Calculated properties

r2SCAN predicts that Si_N-doped cubic BN (F-43m) at 1.56% N-site occupancy (1.3×10^21 cm^-3) (periodic array of neutral dopants, at the undoped r2SCAN lattice, a competing form, site symmetry -43m) (remark: not checked against measurements) has an energy relative to the preferred form with site symmetry 3m of 0.14 eV, a mean nearest-neighbor distance of Si of 1.806 Å, a displacement of Si from the lattice site of 0.00 Å and a magnetic moment per dopant of 1 μB.